First-principles data

We ran PBEsol+DMFT on HfTiFe4 (F-43m, No. 216) and found that its largest long-lived d-shell local moment in the paramagnetic state is 0.902 μB, its instantaneous d-shell moment (maximum over sites) is 2.014 μB and its quasiparticle mass enhancement is 2.097. When IrPdGe4 (P4/mmm) is calculated with PBEsol+DMFT, the largest long-lived d-shell local moment in the paramagnetic state is 0.014 μB, the instantaneous d-shell moment (maximum over sites) is 0.788 μB and the quasiparticle mass enhancement is 1.004.